According to PBEsol against the same mixture relaxed again, Hg₃Rh₈Sc₆ [P4/mmm] (compare: mixture) has a PBEsol energy relative to the mixture of competing phases of 44 meV atom⁻¹.
At the PBEsol against the same mixture relaxed again level, AlNiAgBr₆ [R3] (compare: mixture) shows a PBEsol energy relative to the mixture of competing phases of 17 meV atom⁻¹.
According to PBEsol against the same mixture relaxed again, CaY2Al6 [I41/amd] (compare: mixture) has a PBEsol energy relative to the mixture of competing phases of 11 meV atom⁻¹.
According to PBEsol against the same mixture relaxed again, Co₁₁Fe₇ [Cmmm] (compare: mixture) has a PBEsol energy relative to the mixture of competing phases of 33 meV atom⁻¹.
At the PBEsol against the same mixture relaxed again level, PtMg₅Ca₁₈O₂₄ [P1̄] (compare: mixture) shows a PBEsol energy relative to the mixture of competing phases of 97 meV atom⁻¹.
At the PBEsol against the same mixture relaxed again level, SnCr₂F₈ [P1̄] (compare: mixture) shows a PBEsol energy relative to the mixture of competing phases of 2 meV atom⁻¹.
According to PBEsol against the same mixture relaxed again, Al₄Ag₃Ta₄C₂ [P3̄m1] (compare: mixture) has a PBEsol energy relative to the mixture of competing phases of 22 meV atom⁻¹.
At the PBEsol against the same mixture relaxed again level, ZrCaSb₂ [R3̄m] (compare: mixture) shows a PBEsol energy relative to the mixture of competing phases of 32 meV atom⁻¹.
According to PBEsol against the same mixture relaxed again, CuRuZrSc [P4/nmm] (compare: mixture) has a PBEsol energy relative to the mixture of competing phases of 51 meV atom⁻¹.
According to PBEsol against the same mixture relaxed again, Sn₂Ra₃Te₆ [R3̄c] (compare: mixture) has a PBEsol energy relative to the mixture of competing phases of 64 meV atom⁻¹.
According to PBEsol against the same mixture relaxed again, OsSc₂ [I4/mmm] (compare: mixture) has a PBEsol energy relative to the mixture of competing phases of -11 meV atom⁻¹.
According to PBEsol against the same mixture relaxed again, CoFeSb [F4̄3m] (compare: mixture) has a PBEsol energy relative to the mixture of competing phases of 107 meV atom⁻¹.
At the PBEsol against the same mixture relaxed again level, ZnY₂ [Pnma] (compare: mixture) shows a PBEsol energy relative to the mixture of competing phases of -14 meV atom⁻¹.
According to PBEsol against the same mixture relaxed again, AlGa₂Se₃ [P3̄1m] (compare: mixture) has a PBEsol energy relative to the mixture of competing phases of 47 meV atom⁻¹.
At the PBEsol against the same mixture relaxed again level, BeAl2SiO6 [Pna21] (compare: mixture) shows a PBEsol energy relative to the mixture of competing phases of 25 meV atom⁻¹.
At the PBEsol against the same mixture relaxed again level, Y₄Te₄I [I4/m] (compare: mixture) shows a PBEsol energy relative to the mixture of competing phases of 39 meV atom⁻¹.
At the PBEsol against the same mixture relaxed again level, YCa₅Ge₃ [Imm2] (compare: mixture) shows a PBEsol energy relative to the mixture of competing phases of 72 meV atom⁻¹.
At the PBEsol against the same mixture relaxed again level, Ti₇MgLu₁₅SbO₄₀ [P1] (compare: mixture) shows a PBEsol energy relative to the mixture of competing phases of 69 meV atom⁻¹.
According to PBEsol against the same mixture relaxed again, Al₁₃O₂₀ [C2/m] (compare: mixture) has a PBEsol energy relative to the mixture of competing phases of 67 meV atom⁻¹.
According to PBEsol against the same mixture relaxed again, Ta₂Sc₅N₅ [I4/mmm] (compare: mixture) has a PBEsol energy relative to the mixture of competing phases of 71 meV atom⁻¹.
According to PBEsol against the same mixture relaxed again, AlPtNb [F4̄3m] (compare: mixture) has a PBEsol energy relative to the mixture of competing phases of 90 meV atom⁻¹.
At the PBEsol against the same mixture relaxed again level, V₄C₃S₂ [P3̄m1] (compare: mixture) shows a PBEsol energy relative to the mixture of competing phases of 40 meV atom⁻¹.
According to PBEsol against the same mixture relaxed again, MgLa₂Si₂ [P4/mbm] (compare: mixture) has a PBEsol energy relative to the mixture of competing phases of -49 meV atom⁻¹.
According to PBEsol against the same mixture relaxed again, IrMnSi₂ [Fm3̄m] (compare: mixture) has a PBEsol energy relative to the mixture of competing phases of 18 meV atom⁻¹.
At the PBEsol against the same mixture relaxed again level, Ta₃CsSi₆N₁₂ [P6̄2m] (compare: mixture) shows a PBEsol energy relative to the mixture of competing phases of 7 meV atom⁻¹.
According to PBEsol against the same mixture relaxed again, TaS [P6̄m2] (compare: mixture) has a PBEsol energy relative to the mixture of competing phases of 136 meV atom⁻¹.
According to PBEsol against the same mixture relaxed again, AgAl4O7 [C2/m] (compare: mixture) has a PBEsol energy relative to the mixture of competing phases of 78 meV atom⁻¹.
At the PBEsol against the same mixture relaxed again level, TaTi₄₇Hf₁₅Si [Pm] (compare: mixture) shows a PBEsol energy relative to the mixture of competing phases of 51 meV atom⁻¹.
According to PBEsol against the same mixture relaxed again, Zr6Os4Hg3 [I4/mmm] (compare: mixture) has a PBEsol energy relative to the mixture of competing phases of 14 meV atom⁻¹.
At the PBEsol against the same mixture level, Mg₂Sc [P3̄m1] (compare: mixture) shows a PBEsol energy relative to the mixture of competing phases of 31 meV atom⁻¹.
According to PBEsol against the same mixture relaxed again, Mo₂CuN₃ [P6̄m2] (compare: mixture) has a PBEsol energy relative to the mixture of competing phases of 30 meV atom⁻¹.